First-principles data

HBr on the bare copper (110) surface, coverage 0.93 per nm², reacted: split into Br (on Cu) and H (on Cu), 1 Br-H bond opened by vdW-DF2 (remark: the same calculation in r2SCAN+rVV10 missed its lab check) => adsorption energy of the reacted state relative to the gas-phase molecule (negative if exothermic) -1.48 eV
SiH2(NEt2)2 adsorbed on fluorinated rutile SnO2(110), with 4.7 terminal F and 4.7 bridging F per nm², coverage 0.58 per nm², reacted: split into SiC8H21N2F (with F from the surface, unbound) and H (on Sn), 1 Si-H bond opened by r2SCAN+rVV10 (remark: not checked against measurements; depends on the slab's thickness; other products may be lower) => adsorption energy of the reacted state relative to the gas-phase molecule (negative if exothermic) -2.37 eV
F₂ adsorbate on a bare hexagonal La₂O₃(0001) slab, coverage 0.83 per nm², reacted: split into 2 × F (on La), 1 F-F bond opened by r2SCAN+rVV10 (remark: not checked against measurements) => adsorption energy of the reacted state relative to the gas-phase molecule (negative if exothermic) -5.52 eV
BCl3 adsorbed on bare β-Si3N4(10-10), coverage 0.76 per nm², reacted: split into BCl2 (on N) and Cl (on Si), 1 B-Cl bond opened by RPBE-D3//r2SCAN+rVV10 (remark: not checked against measurements; other products may be lower) => adsorption energy of the reacted state relative to the gas-phase molecule (negative if exothermic) -4.13 eV
HBr on AlN(101̄0) with OH on all top Al sites and H on all top N sites, one per site, coverage 1.08 per nm², reacted: split into Br (unbound) and H (on O), 1 Br-H bond opened by rev-vdW-DF2//r2SCAN+rVV10 (remark: not checked against measurements; the surface is metastable, as it has a lower form; other products may be lower) => adsorption energy of the reacted state relative to the gas-phase molecule (negative if exothermic) -0.80 eV
AlMe2(OiPr) adsorbed on fluorinated rutile TiO2(110), with 5.2 terminal F and 5.2 bridging F per nm², coverage 0.87 per nm², reacted: split into AlC3H7O (on F and O) and C2H6 (unbound), 2 Al-C bonds opened and 1 C-C bond formed by RPBE-D3//r2SCAN+rVV10 (remark: not checked against measurements; electrons probably enter the slab's conduction band, so it's sensitive to the cell and method; depends on the slab's thickness; counts from the monomer, though the vapour can be largely dimers; the surface is metastable, as it has a lower form; other products may be lower) => adsorption energy of the reacted state relative to the gas-phase molecule (negative if exothermic) -4.27 eV
HBr on bare tetragonal rutile GeO₂(110), coverage 0.93 per nm², reacted: split into Br (on Ge) and H (on O), 1 Br-H bond opened by ωB97M-V//r2SCAN+rVV10 (remark: not checked against measurements; depends on the slab's thickness) => adsorption energy of the reacted state relative to the gas-phase molecule (negative if exothermic) -1.92 eV
bare m-HfO₂(001) with adsorbed Si₂H₆, coverage 0.95 per nm², reacted: split into Si2H5 (on Hf and O) and H (on Hf), 1 Si-H bond opened by r2SCAN+rVV10 (remark: not checked against measurements; the surface is metastable, as it has a lower form; other products may be lower) => adsorption energy of the reacted state relative to the gas-phase molecule (negative if exothermic) -2.13 eV
HBr adsorbed on bare α-Al2O3(1-102), coverage 0.82 per nm², reacted: split into Br (on Al) and H (on O), 1 Br-H bond opened by rev-vdW-DF2//r2SCAN+rVV10 (remark: not checked against measurements; other products may be lower) => adsorption energy of the reacted state relative to the gas-phase molecule (negative if exothermic) -1.86 eV
GaMe3 adsorbed on bare Au(111), coverage 0.86 per nm², reacted: split into GaC2H6 (on Au) and CH3 (on Au), 1 Ga-C bond opened by rev-vdW-DF2 (remark: the same calculation in r2SCAN+rVV10 missed its lab check; the real surface's reconstruction is left out; other products may be lower) => adsorption energy of the reacted state relative to the gas-phase molecule (negative if exothermic) -0.67 eV
PH3 adsorbed on GaN(0001), with three Cl for every four top Ga atoms, coverage 0.95 per nm², reacted: its P on 1 Ga, Cl came loose from the slab, and in the surface 6 Ga-Cl bonds opened and 2 Ga-Cl bonds formed by HSE06-D3//r2SCAN+rVV10 (remark: not checked against measurements; the slab has an unscreened polarization field; other products may be lower) => adsorption energy of the reacted state relative to the gas-phase molecule (negative if exothermic) -0.80 eV
bare m-ZrO₂(1̄11) with adsorbed Br₂, coverage 0.75 per nm², reacted: split into Br (on Zr) and Br (on O and Zr), 1 Br-Br bond opened by r2SCAN+rVV10 (remark: not checked against measurements; other products may be lower) => adsorption energy of the reacted state relative to the gas-phase molecule (negative if exothermic) -1.18 eV
CF adsorbate on Si(111) with a complete Si–H termination layer, coverage 0.87 per nm², reacted: CHF (with H from the surface, on Si) by ωB97M-V//r2SCAN+rVV10 (remark: not checked against measurements) => adsorption energy of the reacted state relative to the gas-phase molecule (negative if exothermic) -3.08 eV
ZnEt2 adsorbed on Ge(111), with one Cl on each top Ge atom, coverage 0.80 per nm², reacted: split into ZnC2H5Cl (with Cl from the surface, unbound) and C2H5 (on Ge), 1 Zn-C bond opened by rev-vdW-DF2//r2SCAN+rVV10 (remark: not checked against measurements; other products may be lower) => adsorption energy of the reacted state relative to the gas-phase molecule (negative if exothermic) -1.42 eV
ClF₃ adsorbate on a clean In₀.₅Ga₀.₅As(110) substrate, coverage 0.69 per nm², reacted: split into Cl (on As and In), F (on Ga), F (on In) and F (on Ga and In), 3 Cl-F bonds opened by rev-vdW-DF2//r2SCAN+rVV10 (remark: the same calculation in r2SCAN+rVV10 missed its lab check; the alloy is an ordered stand-in; other products may be lower) => adsorption energy of the reacted state relative to the gas-phase molecule (negative if exothermic) -8.18 eV
InMe3 adsorbed on GaAs(100)-(2×2), ending in As dimers with one H each, coverage 0.78 per nm², reacted: split into InC2H6 (on As) and CH3 (on As), 1 In-C bond opened by HSE06-D3//r2SCAN+rVV10 (remark: not checked against measurements; other products may be lower) => adsorption energy of the reacted state relative to the gas-phase molecule (negative if exothermic) -2.08 eV